First-principles data

According to transition-state theory on HSE06-D3(BJ)//r2SCAN+rVV10, bis(ethylcyclopentadienyl)ruthenium adsorbed on a full inhibitor layer of butylphosphonic acid (bound by BuPO3H2 + OH* → PC4H10O3* + H2O; 4.5 per nm²) on hydroxylated m-ZrO2(-111), bridging OH coverage 4.5 nm⁻² (cell footprint 1.33 nm², gas pressure set to 10 Pa) (remark: not checked against measurements; the reference layer relaxed to a lower form; with estimated vibrations) has a log10(θ) at adsorption-desorption equilibrium for the intact molecule, 250 °C, reactions ignored of -7.6.
According to HISS, a regular Si-Si bond near the interface of SiO2 on Si0.75Ge0.25(001) strained to Si (1.6 Å into the Si0.75Ge0.25 from interface 1, total charge 0, reaction: Si-Si + H2 → Si-H + H-Si) (remark: one path at one site in one model; the reactants have a lower arrangement; not checked against measurements) has an activation energy of the forward reaction of 1.87 eV and a total-energy change from initial to final state of -0.05 eV.
At the DFT (r2SCAN) level, W on Hf's site next to a vacancy of Hf in monoclinic HfO2 [P21/c] (charge -2) (remark: such values missed their lab check) shows an oxygen 1s initial-state core-level shift (CLS) in binding energy with respect to the pristine crystal, for the one atom with the lower value among 2 inequivalent types 3.2 Å from the center of the defect of -1.00 eV, an initial-state chemical shift of the oxygen 1s binding energy, referenced to the perfect lattice, for the atom with the higher value of 2 distinct kinds lying 3.2 Å from the centre of the defect of -0.27 eV, an O 1s XPS binding energy shift from the pristine host (initial-state approximation, one atom 3.4 Å away from the defect center) of -0.16 eV, an O 1s XPS binding energy shift from the pristine host (initial-state approximation, one atom 3.5 Å away from the defect center) of -1.17 eV, an O 1s XPS binding energy shift from the pristine host (initial-state approximation, one atom 3.8 Å away from the defect center) of -0.06 eV and an O 1s XPS binding energy shift from the pristine host (initial-state approximation, one atom 4.0 Å away from the defect center) of -1.16 eV.
According to optB88-vdW//rev-vdW-DF2, the step TiBr4* + H* → TiBr3* + HBr* on the Al-terminated γ-TiAl(110) surface (remark: this method puts whole depositions too far uphill) has a reaction energy with each species adsorbed separately of 2.01 eV.
At the r2SCAN + SOC level, CrB-type YSi [Cmcm] (r2SCAN structure, axes c < a < b) shows a mean Fermi velocity v_F of 5.19 ×10⁵ m/s.
At the DFT (r2SCAN) level, NiSi [Pnma] (structure type MnP, lattice parameters b < a < c, [011] tensile test under uniaxial stress conditions) (remark: the structure may change to another form before the highest stress) shows a lateral strain ε_lat parallel to [100] at 15% axial extension of -4.9 %, a lateral strain ε_lat parallel to [100] at 17.5% axial extension of -6.1 %, a lateral strain ε_lat parallel to [100] at 18.8% axial extension of -6.6 % and a lateral strain ε_lat parallel to [100] at 19.4% axial extension of -6.9 %.
At the r2SCAN + Landauer transport level, Ni substituting for Al at the Σ5 (210)[001] symmetric tilt grain boundary in CsCl-type NiAl (5.45 solute atoms per nm²) (remark: this method missed its lab check on pure metals' clean boundaries; may not be converged) shows a solute-induced increase in specific grain boundary resistance of 0.261 fΩ m², an AR of 1.08 fΩ m², an average electron reflection coefficient of 52.3 % and a Landauer conductance per unit cross-sectional area of 0.4852 ×10¹⁵ S/m².
According to DFT (PBEsol), the (1 5 3) facet of TiN [Fm-3m] (unreconstructed, vicinal to N-ended (111), second lowest-energy edge termination in PBEsol at midway chemical potentials, whose least coordinated atom is N with 2 neighbours, stoichiometric) (remark: not checked against measurements; may include a rearrangement that the flat terrace's cell can't make) has a surface energy (chemical potentials midway between the pure elements' limits) of 3.94 J/m2.
At the HSE06 + Boltzmann transport with a constant mean free path level, Rh2KP2 [I4/mmm] (at the r2SCAN equilibrium geometry) (remark: the same calculation in r2SCAN missed its lab check; a component's sign depends on the scattering that is assumed; so anisotropic that a polycrystal's value can lie far from the mean) shows an ordinary R_H (B ∥ a, B → 0, 295 K) of -5.15 ×10⁻¹⁰ m³/C, a low-field ordinary Hall coefficient R_H at 295 K for B ∥ c of -7.90 ×10⁻¹⁰ m³/C and a directionally averaged low-field Hall coefficient R_0 at T = 295 K of -6.07 ×10⁻¹⁰ m³/C.
According to ωB97M-V/SMD//B3LYP-D4, the fourth transition state in the aqueous cleavage of the Si-N bond of SiF3-NHSiH3 (a cluster model of silicon nitride) by NH2OH (by its O) (3 further explicit waters, etchant at 1 mol/L, associative path; at this point: H transfer) has a Si-N Wiberg bond order (bond to the leaving group) of 0.55, an IAO-derived charge of the silicon center of 1.91 e and a partial charge on the leaving nitrogen from intrinsic atomic orbital analysis of -1.09 e.
At the optB88-vdW//rev-vdW-DF2 level, AlF2* → AlF* + F* on the Al-terminated RuAl(100) surface (remark: this method puts whole depositions too far uphill) shows a reaction energy with each species adsorbed separately of 0.40 eV.
According to DFT (r2SCAN), a Ga atom (with a share of the trapped electrons; neighbours O at 1.88, 1.89 and 1.90 Å; nearest metal Ga at 2.56 Å; 1.6 Å from the defect) at an O vacancy (charge 0; the missing O was bonded to 2 Ga and 1 Zn; nearest metals Ga at 1.6 Å, Ga at 1.6 Å, Zn at 2.9 Å, Zn at 3.4 Å and Zn at 3.4 Å) in amorphous Ga-Zn oxide (Ga:Zn = 1:2) (remark: such values missed their lab check; a learned potential made the glass; includes a lasting rearrangement of the glass) has a gallium-71 quadrupolar coupling C_Q of -12.9 MHz and an asymmetry η_Q of the quadrupole coupling tensor of 0.78.
According to optB88-vdW//r2SCAN+rVV10, the reaction Mo(cht)(CO)3 → Mo(cht)(CO)3* (between the inhibitors; Mo(cht)(CO)3 = tricarbonyl(cycloheptatriene)molybdenum) at a full inhibitor layer of bis(dimethylamino)dimethylsilane (bound by SiMe2(NMe2)2 → SiC4H12N* + C2H6N*; 1.3 per nm²) on bare tungsten(110) (A = 1.48 nm² per cell) (remark: not checked against measurements; the inhibitors move aside, over an unknown barrier) has an E(adsorbed products) − E(separated reactants) of -2.17 eV.
At the HSE06 + Boltzmann transport with a constant mean free path level, Cu2CaSr2TlO7 [P4/mmm] (at the r2SCAN equilibrium geometry) (remark: not checked against measurements) shows a relative resistivity change in a transverse magnetic field (orbital effect, averaged over three axes, B times mean free path of 100 T nm) of 0.93 %, a relative resistivity change in a transverse magnetic field (orbital effect, averaged over three axes, B times mean free path of 1000 T nm) of 39 %, an orbital magnetoresistance with field parallel to current (average of three axes, B times mean free path = 100 T nm) of 0.63 % and an orbital magnetoresistance with field parallel to current (average of three axes, B times mean free path = 1000 T nm) of 22 %.
According to RPBE + Boltzmann transport with electron-phonon scattering, NbInS2 [P-6m2] (remark: the same calculation in r2SCAN missed its lab check) has a ρ_a(295 K), phonon-limited of 50.7 μΩ cm, an electron-phonon resistivity at 295 K along [001] of 71.0 μΩ cm, a phonon-limited ρ (295 K, from direction-averaged σ) of 56.0 μΩ cm and an electron mean free path λ at 295 K, from the ρλ product and the phonon-limited resistivity of 4.11 nm.
At the RPBE//r2SCAN+rVV10 level, the reaction SiMe3(NMe2) → C5H14NSi* + H* (by C-H scission; SiMe3(NMe2) = (dimethylamino)trimethylsilane) on bare Ru(0001) (1.01 nm² cell) (remark: not checked against measurements) shows an energy change from isolated reactants to adsorbed products, surface annealed of 0.30 eV.